Calculated properties

the gas-phase dissociation BH(NEt2) → BH + NEt2 was studied in ωB97M-V//ωB97X-D3(BJ) (remark: not checked against measurements), where its ΔE_diss(0 K) equals 4.51 eV.

Ir substituting for Si in β-trisilicon tetranitride (space group P6_3/m) (N↑ − N↓ equivalent to 1 μB at q = -2 and 0 μB at q = -3, higher-lying local minimum at q = -2) was studied in HSE06 (remark: the spin is unsure; such energies were too low in their lab check), where its vertical photoluminescence energy for electron capture at charge -2 equals 0.51 eV, its vertical optical transition energy for electron ionization at q = -3 equals 3.02 eV, its photon energy of vertical emission on hole capture at charge -3, if radiative equals 2.75 eV and its vertical photoionisation energy for hole release from charge state -2 equals 5.26 eV.